Calculated properties

At the LDA level, Co$_{3}$Mo$_{2}$Si$_{4}$ (Imm2) shows a DOS within ~0.4 eV of E$_{F}$ of 0.685 states/eV per atom.

According to rVV10, Ta2Se (P4/nmm) has a DOS within ~0.4 eV of E$_{F}$ of 0.623 states/eV per atom.

According to TASK, Ga$_{3}$Ir$_{2}$Ti$_{3}$ (P$\bar{6}$2m) has a DOS within ~0.4 eV of E$_{F}$ of 0.356 states/eV per atom.

At the HSE06 level, neutral antisite Al on the Ga sublattice (AlGa) (site 3 of 4) in AlGa$_{2}$N$_{2}$As (Pm) (24-atom cell) shows a DOS within ~0.4 eV of E$_{F}$ of 0.050 states/eV per atom.

According to r2SCAN, Al$_{4}$Ti (I4/m) has a DOS within ~0.4 eV of E$_{F}$ of 0.578 states/eV per atom.

At the r2SCAN level, O incorporated on the N sublattice (ON) (site 2 of 5) in Al$_{4}$Ga$_{2}$N$_{5}$As (Cm) (1 in 10) shows a DOS within ~0.4 eV of E$_{F}$ of 0.094 states/eV per atom.

At the r2SCAN level, a neutral Cu monovacancy (VCu) in ZnCu$_{2}$Zr (Fm$\bar{3}$m) (32-atom cell) shows a DOS within ~0.4 eV of E$_{F}$ of 0.417 states/eV per atom.

According to r2SCAN, Al$_{2}$CuTi$_{3}$ (P2/m) has a DOS within ~0.4 eV of E$_{F}$ of 0.906 states/eV per atom.

According to HSE06, neutral antisite Rh on the Mg sublattice (RhMg) in Ga$_{3}$Pd$_{2}$RhMg$_{3}$ (P$\bar{6}$2m) (27-atom cell) (remark: doubtful: the cells may differ in a second way, such as a distortion that only some of them made, so their differences needn't come from the stated change) has a DOS within ~0.4 eV of E$_{F}$ of 0.259 states/eV per atom.

At the HSE06 level, TlSe-type In$_{0.5}$Ga$_{0.5}$Se (I4/mcm) shows a DOS within ~0.4 eV of E$_{F}$ of 0.102 states/eV per atom.

According to SCAN, Sc incorporated on the Al sublattice (ScAl) (6-fold site) in delta-Ni$_{2}$Al$_{3}$ (1 in 18) has a DOS within ~0.4 eV of E$_{F}$ of 0.294 states/eV per atom.

At the r2SCAN level, Pd incorporated on the Rh sublattice (PdRh) (next to 1 Au and 6 La) in AuCoRh$_{2}$La$_{6}$ (R3) (1 in 8) shows a DOS within ~0.4 eV of E$_{F}$ of 0.829 states/eV per atom.

At the LDA level, Ni substituting for Co in YCo2SiP (I4mm) (1 in 10) shows a DOS within ~0.4 eV of E$_{F}$ of 0.660 states/eV per atom, a spin polarization around the Fermi energy of 7.43 %, a net magnetic moment of the simulation cell (spin only) of 3.642 Bohr magnetons and a largest on-site spin moment of 0.407 Bohr magnetons.

At the LDA level, Al$_{2}$Ga$_{2}$YLa (P$\bar{3}$m1) shows a DOS within ~0.4 eV of E$_{F}$ of 0.555 states/eV per atom.

At the r2SCAN level, Ni incorporated on the Ag sublattice (NiAg) (12-fold site) in Cu$_{4}$Ag$_{3}$ (I4/mmm) (1 in 15) shows a DOS within ~0.4 eV of E$_{F}$ of 0.305 states/eV per atom.

According to HSE06, Ge incorporated on the Sn sublattice (GeSn) (next to 4 Sn) in ordered Si$_{0.5}$Sn$_{0.5}$ (I$\bar{4}$m2) (10% Ge) has a DOS within ~0.4 eV of E$_{F}$ of 0.021 states/eV per atom.

At the HSE06 level, Ag incorporated on the Ir sublattice (AgIr) in IrGe$_{4}$ (P3$_{1}$21) (1 in 6) shows a DOS within ~0.4 eV of E$_{F}$ of 0.176 states/eV per atom.

According to PBEsol, a neutral Si monovacancy (VSi) in NiHf$_{2}$Si$_{2}$ (P4/mbm) (30-atom cell) has a DOS within ~0.4 eV of E$_{F}$ of 0.435 states/eV per atom.

According to LDA, Cu$_{5}$RuTi$_{6}$ (P4mm) has a DOS within ~0.4 eV of E$_{F}$ of 0.734 states/eV per atom.

At the HSE03 level, A15 Cr$_{3}$Ge shows a DOS within ~0.4 eV of E$_{F}$ of 0.585 states/eV per atom.

According to PBEsol, Fe incorporated on the Cu sublattice (FeCu) in CuNiRuTa (Pmmm) (1 in 8) has a DOS within ~0.4 eV of E$_{F}$ of 0.436 states/eV per atom, a spin polarization around the Fermi energy of -15.84 %, a net magnetic moment of the simulation cell (spin only) of 1.137 Bohr magnetons and a largest on-site spin moment of 1.183 Bohr magnetons.

At the r2SCAN level, UAs (Pm-3m) shows a DOS within ~0.4 eV of E$_{F}$ of 1.060 states/eV per atom, a spin polarization around the Fermi energy of 92.76 % and a largest on-site spin moment of 2.593 Bohr magnetons. When UAs (NaCl type, Fm-3m) is measured, the ordered moment is 2.24 μB (for U, type IA phase, just below the 63 K moment-jump transition, neutron diffraction).

At the r2SCAN level, ordered ScNbFeSi$_{1.5}$Ge$_{0.5}$ (Cm) shows a DOS within ~0.4 eV of E$_{F}$ of 0.711 states/eV per atom and an energy of mixing ΔE$_{mix}$ (reference states: ScNbFeSi$_{2}$ and ScNbFeGe$_{2}$, both in space group C2/m) of 33.12 meV atom⁻¹.

According to r2SCAN, Pb incorporated on the In sublattice (PbIn) in diindium selenide (P6$_{3}$/mmc) (1 in 16) has a DOS within ~0.4 eV of E$_{F}$ of 0.350 states/eV per atom.

At the r2SCAN+D3(BJ) level, a neutral S monovacancy (VS) (4-fold site) in In$_{3}$S$_{4}$ (P$\bar{1}$) (35-atom cell) shows a DOS within ~0.4 eV of E$_{F}$ of 0.169 states/eV per atom.

At the LDA level, Nb$_{3}$TiC$_{3}$ (R3m) shows a DOS within ~0.4 eV of E$_{F}$ of 0.482 states/eV per atom.

At the r2SCAN level, a neutral Ce monovacancy (VCe) in Ru$_{2}$CeP$_{2}$ (I4/mmm) (25-atom cell) shows a DOS within ~0.4 eV of E$_{F}$ of 0.703 states/eV per atom, a spin polarization around the Fermi energy of 39.05 %, a net magnetic moment of the simulation cell (spin only) of 2.941 Bohr magnetons and a largest on-site spin moment of 0.725 Bohr magnetons.

At the r2SCAN level, Ag substituting for Cu in Ba2Pd6CuP (R-3m) (1 in 4) shows a DOS within ~0.4 eV of E$_{F}$ of 0.370 states/eV per atom.

According to optB86b-vdW, a neutral Ta monovacancy (VTa) (11-fold site) in Ni$_{4}$Ta$_{5}$P$_{4}$ (P$\bar{1}$) (26-atom cell) has a DOS within ~0.4 eV of E$_{F}$ of 0.502 states/eV per atom.

According to r2SCAN, Au substituting for Ni in L12 PtNi3 (Pm-3m) (1 in 24) has a DOS within ~0.4 eV of E$_{F}$ of 1.116 states/eV per atom, a spin polarization around the Fermi energy of -72.06 %, a net magnetic moment of the simulation cell (spin only) of 22.5 Bohr magnetons and a largest on-site spin moment of 0.930 Bohr magnetons.

According to LDA, Sc2AsO (R-3m) has a DOS within ~0.4 eV of E$_{F}$ of 0.395 states/eV per atom.

At the LAK level, a neutral Al monovacancy (VAl) (site 3 of 3) in Al$_{9}$Mg$_{5}$ (R$\bar{3}$m) (56-atom cell) shows a DOS within ~0.4 eV of E$_{F}$ of 0.381 states/eV per atom.